First-principles data

Calculations on the (1 0 1) face of Fe2B (iron hemiboride) (I4/mcm, #140) (4.8-Å-thick slab) with DFT-PBEsol yield an average DOS within approximately ±0.2 eV of the Fermi level of 0.820 states/eV per atom, an electron spin polarization in an energy window around E_F of -45.92 % and a maximum local spin moment of 2.265 μ_B.